Computed values

Q: What does HSE06@PBE give for a sheet of Sn2Pt2S7Se in Cm (1 layer)?
A: The calculated band gap is 2.41 eV.

Q: What does PBE+D3(BJ) give for a Fe_Nb center in WNbS3Se in #156 (1 in every 4 substituted) (remark: doubtful)?
A: The average DOS within approximately ±0.4 eV of the Fermi level is 0.172 states/eV per atom.

Q: What does PBE+D3(BJ) give for a two-dimensional crystal of In2TeSe in #160 (1 layer thick)?
A: The avg. NN distance rNN is 2.753 angstrom, the height difference Δz between the highest and lowest atoms is 5.492 angstrom and the lattice parameter a is 4.168 angstrom.

Task: estimate the optB88-vdW result for a V_O (q = 0) center (next to 2 Ta) in YTaO4 (yttrium orthotantalate) in #119 (calculated in a cell of 30 atoms) (remark: doubtful).
Answer: total magnetic moment per cell 0.214 Bohr magnetons and maximum spin magnetic moment on a single atom 0.054 Bohr magnetons